| Compound | Symmetry | Case | Method | Remark | Specific surface energy [J m⁻²] |
|---|---|---|---|---|---|
| monoclinic Br1 H1 In1 | #12 | (001) facet, film thickness 13.4 Å | HSE03 | doubtful: it includes the strain energy of another functional's geometry | 0.06 |
| tetragonal Nb1 Pd3 Zn2 | #123 | (110) facet, film thickness 4.0 Å | r2SCAN meta-GGA | - | 1.79 |
| cubic rhenium ditelluride | #205 | (001) facet, film thickness 13.1 Å | rVV10 | doubtful: it includes the strain energy of another functional's geometry | 0.78 |
| tetragonal Al3 Cu1 Ni2 | #123 | (110) facet, film thickness 8.2 Å | DFT (PBEsol) | - | 1.61 |
| tetragonal Ag2 As2 Si1 | #122 | (110) facet, film thickness 14.4 Å | DFT (PBEsol) | - | 0.46 |
| rhombohedral Co3 Zn1 | #166 | (11-20) facet, film thickness 7.5 Å | r2SCAN meta-GGA | - | 2.13 |
| trigonal Al2 Cu2 Pt1 | #156 | (11-20) facet, film thickness 8.1 Å | HISS+SOC | doubtful: it includes the strain energy of another functional's geometry | 1.49 |
| Fe3Ge2 | R-3m | (10-11) surface, 8.3 Å film | MACE-MPA-0 (machine-learned potential) | - | 1.33 |
| tetragonal Al1 In1 N4 Sc2 | #99 | (110) facet, film thickness 11.1 Å | rev-vdW-DF2 | doubtful: it includes the strain energy of another functional's geometry | 1.05 |
| tetragonal Ce1 Sb1 Te1 | #129 | (001) facet, film thickness 9.0 Å | r2SCAN meta-GGA | - | 0.31 |
| trigonal Cu2 Li1 P2 Yb1 | #164 | (10-10) facet, film thickness 6.8 Å | SevenNet-0 (machine-learned potential) | - | 1.28 |
| beta-uranium disilicide | #191 | (11-20) facet, film thickness 8.0 Å | HSE06 hybrid DFT | doubtful: it includes the strain energy of another functional's geometry | 0.82 |
| orthorhombic Pd1 Y3 | #62 | (100) facet, film thickness 7.0 Å | r2SCAN meta-GGA | doubtful: it includes the strain energy of another functional's geometry | 1.24 |
| orthorhombic ordered Mg0.5Cd0.5O | #59 | (010) facet, film thickness 9.0 Å | HSE06 hybrid DFT | - | 0.67 |
| Cs3GaF6 | R-3 | (11-20) surface, 13.4 Å film | r2SCAN+SOC | doubtful: it includes the strain energy of another functional's geometry | 0.26 |
| orthorhombic Ir1 O3 Sr2 | #71 | (100) facet, film thickness 7.3 Å | DFT (PBEsol) | - | 1.15 |